{"compound": "TiRh", "space_group": "R-3m", "system": "(11-20) surface plane, 10.2 Å thick", "method": "AM05", "surface formation energy [J/m^2]": 2.13}